compound; symmetry; case; method; density of states within about 0.2 eV of the Fermi energy [states/eV per atom]; spin polarization near the Fermi level [%]; largest single-site spin moment (m_max) [μB]
MoNaCsCl6; P312; -1.2% biaxial strain in the (0001) plane; DFT-LDA; 0.813; 100; 1.820